First-principles data

| formula | case | method | remark | result |
|---|---|---|---|---|
| surface step HF_ads → F_ads + H_ads on tetragonal MoSi2(112) (Si-terminated) with 9.7 F per nm² preadsorbed | periodic surface cell of 1.24 square nanometres | RPBE//rev-vdW-DF2 | the surface itself rearranges; may include a further rebuilding of the surface | forward barrier Ea,fwd, referenced to the adsorbed reactant 0.82 eV; Ea of the reverse step, with the products adsorbed apart as the reference 1.37 eV; saddle-point energy with respect to the gaseous reactant 0.75 eV; transition-state energy relative to that on the clean surface, both referenced to the gas phase 0.36 eV |
| reaction Ir(MeCp)(chd)* → Ir(chd)* + (MeCp)* on Ir(111) precovered with 5.6 NH per nm² | 1.61 nm² cell, chd: 1,3-cyclohexadiene | rev-vdW-DF2 | this method missed its lab check on clean surfaces' barriers; the layer has a lower arrangement that the search missed; the search may have missed a lower arrangement of the layer; DFT didn't follow the whole path | forward barrier Ea,fwd, referenced to the adsorbed reactant 1.93 eV; saddle-point energy with respect to the gaseous reactant 0.94 eV |
| Ni(CH2CHCH2)(CH2CHCH)* dissociation to Ni(CH2CHCH2)* + CH2CHCH* on Ni2Al3(10-11)-Al | - | RPBE//rev-vdW-DF2 | the saddle has no imaginary mode on a rigid slab; the barrier may be far too high, as the path may not begin at the reactant's lowest pose | forward barrier Ea,fwd, referenced to the adsorbed reactant 0.46 eV |
| bond-breaking step SiH4* → SiH3* + H* on fluorine-precovered molybdenum (321), 10.8 F nm⁻² | periodic surface cell of 1.11 square nanometres | optB88-vdW//rev-vdW-DF2 | the same calculation in rev-vdW-DF2 missed its lab check on clean surfaces' barriers; the layer rearranges into a higher form than its reference, and a lower one may exist; an adsorbed state may be short-lived; it may split as it lands; the saddle has no imaginary mode on a rigid slab | forward barrier Ea,fwd, referenced to the adsorbed reactant 0.14 eV |
| the reaction AlHI* → AlH* + I* on Al/Cu-terminated θ-CuAl2(101) | - | optB88-vdW//rev-vdW-DF2 | the same calculation in rev-vdW-DF2 missed its lab check | forward barrier Ea,fwd, referenced to the adsorbed reactant 0.25 eV |
| bond scission of adsorbed CH3 that gives CH2* and H* on rhodium (100) | - | rev-vdW-DF2 | this method missed its lab check | forward barrier Ea,fwd, referenced to the adsorbed reactant 0.34 eV |
| reaction Co(iPr-dad)2* → Co(iPr-dad)* + iPr-dad* on Si-terminated CoSi2(111) precovered with 2.0 N(CH3)2 per nm² | 1.49 nm² cell, iPr-dad: 1,4-diisopropyl-1,4-diazabutadiene | optB88-vdW//rev-vdW-DF2 | the same calculation in rev-vdW-DF2 missed its lab check on clean surfaces' barriers; the barrier may be too high, as the path starts above the reactants' lowest state; DFT didn't follow the whole path | forward barrier Ea,fwd, referenced to the adsorbed reactant 1.68 eV; saddle-point energy with respect to the gaseous reactant 0.18 eV |
| reaction Mo(NH3)Cp2* → Mo(NH2)Cp2* + H* on Mo/N-terminated β-Mo2N(001) | - | optB88-vdW//rev-vdW-DF2 | the same calculation in rev-vdW-DF2 missed its lab check; an adsorbate's ring lies on the surface, and has nearly left its metal | forward barrier Ea,fwd, referenced to the adsorbed reactant 0.78 eV |
| splitting of COOH* into CO* + OH* on the mixed aluminum/ruthenium-terminated RuAl(110) surface | - | r²SCAN+rVV10//rev-vdW-DF2 | the same calculation in rev-vdW-DF2 missed its lab check; the saddle is mainly another motion than the bond's breaking; the slab's lower magnetic state isn't used | forward barrier Ea,fwd, referenced to the adsorbed reactant 0.43 eV |
| reaction AlCpI* → AlI* + (Cp)* on Al-terminated NiAl(100) | - | rev-vdW-DF2 | this method missed its lab check; an adsorbate's ring lies on the surface, and has nearly left its metal; the barrier may be far too high, as the path may not begin at the reactant's lowest pose; further bonds break past the saddle | forward barrier Ea,fwd, referenced to the adsorbed reactant 0.56 eV |
| loss of one Cl atom from adsorbed HfHCl2 to the Hf/N-terminated HfN(100) surface, leaving HfHCl* and Cl* | - | r²SCAN+rVV10//rev-vdW-DF2 | the same calculation in rev-vdW-DF2 missed its lab check | forward barrier Ea,fwd, referenced to the adsorbed reactant 0.71 eV |
| the reaction Zr(CH3CH(CH2)CH3)I3* → Zr(CH3C(CH2)CH3)I3* + H* on Al-terminated D023-ZrAl3(110) | - | r²SCAN+rVV10//rev-vdW-DF2 | the same calculation in rev-vdW-DF2 missed its lab check; the barrier may be too low, as DFT didn't follow the whole path | forward barrier Ea,fwd, referenced to the adsorbed reactant 0.53 eV |
| cyclo[CH(SiH)CHCHCHCH](a) → Cp(a) + SiH(a) step on a Mo5Si3(110) slab with Si termination | - | r²SCAN+rVV10//rev-vdW-DF2 | the same calculation in rev-vdW-DF2 missed its lab check | forward barrier Ea,fwd, referenced to the adsorbed reactant 1.00 eV |
| AlI3* → AlI2* + I* step on Al/Sc-terminated Al3Sc(111) carrying 2.5 preadsorbed N,N'-dimethylacetamidinate (Me-amd) ligands per nm² | 2.03 nm² cell, Me-amd: N,N'-dimethylacetamidinate | rev-vdW-DF2 | this method missed its lab check on clean surfaces' barriers; an adsorbed state may be short-lived; it may split as it lands | forward barrier Ea,fwd, referenced to the adsorbed reactant 0.17 eV |
| bond-breaking step RuCl4* → RuCl3* + Cl* on boron-precovered ruthenium (0001), 23.6 B nm⁻² | periodic surface cell of 1.02 square nanometres | rev-vdW-DF2 | this method missed its lab check on clean surfaces' barriers; the surface itself rearranges; a bond is so stretched that an adsorbate may be little more than its pieces; an adsorbed state may be short-lived; the layer has a lower arrangement that the search missed; the barrier may be far too high, as the path may not begin at the reactant's lowest pose; the layer rearranges into a higher form than its reference, and a lower one may exist; the search may have missed a lower arrangement of the layer | forward barrier Ea,fwd, referenced to the adsorbed reactant 0.50 eV |
| the reaction Ni(CH2CHCH2)(Cp)* → Ni(Cp)* + CH2CHCH2* on Si-terminated NiSi2(111) precovered with 7.8 Cl per nm² | 1.15 nm² cell | optB88-vdW//rev-vdW-DF2 | the same calculation in rev-vdW-DF2 missed its lab check on clean surfaces' barriers; the surface itself rearranges; the layer rearranges into a higher form than its reference, and a lower one may exist | forward barrier Ea,fwd, referenced to the adsorbed reactant 1.74 eV; saddle-point energy with respect to the gaseous reactant 0.90 eV |
| SiHCl3* → SiHCl2* + Cl* on a NiSi(111) slab (Ni/Si-terminated) with a preadsorbed Cp coverage of 1.9 nm⁻² | periodic surface cell of 1.54 square nanometres | optB88-vdW//rev-vdW-DF2 | the same calculation in rev-vdW-DF2 missed its lab check on clean surfaces' barriers; the surface itself rearranges; the layer rearranges into a higher form than its reference, and a lower one may exist; a lower path, on which other bonds change too, may exist; the saddle is mainly another motion than the bond's breaking | forward barrier Ea,fwd, referenced to the adsorbed reactant 1.09 eV; Ea of the reverse step, with the products adsorbed apart as the reference 2.62 eV; saddle-point energy with respect to the gaseous reactant 0.42 eV |
| reaction Co(Me-amd)2* → Co(CH3NC(CH3)NCH2)(Me-amd)* + H* on Co/Si-terminated CoSi(100) precovered with 2.6 Me-amd per nm² | 1.56 nm² cell, Me-amd: N,N'-dimethylacetamidinate | RPBE//rev-vdW-DF2 | the surface itself rearranges; the layer rearranges into a higher form than its reference, and a lower one may exist; the reactant is unbound in this method, so this means little | forward barrier Ea,fwd, referenced to the adsorbed reactant 0.12 eV |
| the reaction SiH2I2* → SiHI2* + H* on Si-terminated PtSi(011) (axes b < a < c) precovered with 6.3 Cl per nm² | 1.58 nm² cell | optB88-vdW//rev-vdW-DF2 | the same calculation in rev-vdW-DF2 missed its lab check on clean surfaces' barriers; the surface itself rearranges | forward barrier Ea,fwd, referenced to the adsorbed reactant 1.45 eV; Ea of the reverse step, with the products adsorbed apart as the reference 1.08 eV; saddle-point energy with respect to the gaseous reactant 0.97 eV |
| reaction Ti(N(CH3)2)3(Cp)* → Ti(cyclo[CCHCHCHCH])(N(CH3)2)3* + H* on Si-terminated C54-TiSi2(111) | - | RPBE//rev-vdW-DF2 | the reactant is unbound in this method, so this means little | forward barrier Ea,fwd, referenced to the adsorbed reactant 1.35 eV |
| SiHI(ads) → SiI(ads) + H(ads) on HfSi(210) (Si termination, b < c < a setting) | - | r²SCAN+rVV10//rev-vdW-DF2 | the same calculation in rev-vdW-DF2 missed its lab check | forward barrier Ea,fwd, referenced to the adsorbed reactant 0.59 eV |
| Al(CH3)(ads) → Al(ads) + CH3(ads) on Pt(111) | - | rev-vdW-DF2 | this method missed its lab check; a much lower path may exist | forward barrier Ea,fwd, referenced to the adsorbed reactant 1.13 eV |
| splitting of Ti(C6H6)2* into Ti(C6H6)* + C6H6* on the mixed nitrogen/titanium-terminated TiN(100) surface | - | r²SCAN+rVV10//rev-vdW-DF2 | the same calculation in rev-vdW-DF2 missed its lab check; the path may rise further; only an estimate, as no saddle converged | forward barrier Ea,fwd, referenced to the adsorbed reactant 1.98 eV; saddle-point energy with respect to the gaseous reactant 0.83 eV |
| the reaction WO2Cl2* → WOCl2* + O* on Si-terminated tetragonal WSi2(112) precovered with 4.0 N(CH3)2 per nm² | 1.24 nm² cell | RPBE//rev-vdW-DF2 | the surface itself rearranges; the layer rearranges into a higher form than its reference, and a lower one may exist; the reactant is unbound in this method, so this means little | forward barrier Ea,fwd, referenced to the adsorbed reactant 0.85 eV |